crystal; symmetry; functional; lattice parameter a [angstrom]; lattice parameter c [angstrom]; ρ [g cm⁻³]; average nearest-neighbor distance ⟨dNN⟩ [angstrom]; minimum interatomic distance [angstrom]
NbSiC2; R3m; PBEsol; 3.185; 16.59; 4.957; 1.954; 1.915